1. hydroxylated monoclinic HfO2 (-111) facet with 2.3 terminal OH and 2.3 μ-OH groups per nm², Cl atom (in Cl4W; bonded to W) of the adsorbed product of the step O-H* + WCl5 → O-WCl4* + HCl, coverage 0.76 × 10¹⁴ cm⁻²: r2SCAN+rVV10 (remark: the product may have lower forms) r(Cl-W) 2.30 angstrom, height above the topmost non-hydrogen atom of the adsorbate-free surface 3.2 angstrom
2. α-Al2O3 (0001) (hydroxylated, bridging OH: 15.3 nm⁻²), Cl atom (bonded to W; accepting an H bond from O) of intact adsorbed WOCl4, coverage 0.73 × 10¹⁴ cm⁻²: r2SCAN+rVV10 (remark: a bond of the surface opens) r(Cl-W) 2.46 angstrom, H···A hydrogen-bond length (accepted from O) 2.15 angstrom, height above the topmost non-hydrogen atom of the adsorbate-free surface 2.8 angstrom
3. (101) surface of α-cristobalite SiO2 with a single-silanol density of 4.9 nm⁻², Cl atom (bonded to W; accepting an H bond from O; one of 2 alike) of intact adsorbed WCl5, coverage 0.61 × 10¹⁴ cm⁻²: r2SCAN+rVV10 r(Cl-W) 2.35 angstrom, H···A hydrogen-bond length (accepted from O) 2.45 angstrom, height above the topmost non-hydrogen atom of the adsorbate-free surface 2.3 angstrom
4. bare CoSi2(111), ending in a Si-Co-Si trilayer, Cl atom (bonded to W, and to Co and Si of the surface) of intact adsorbed WOCl4, coverage 0.91 per nm²: r2SCAN+rVV10 (remark: partly dissociated, with a bond stretched by over 18%; at best metastable, as a reacted form is lower) r(Cl-W) 2.85 angstrom, adsorbate–substrate bond distance d(Cl–Co) 2.34 angstrom, adsorbate–substrate bond distance d(Cl–Si) 2.41 angstrom, height above the topmost non-hydrogen atom of the adsorbate-free surface 1.8 angstrom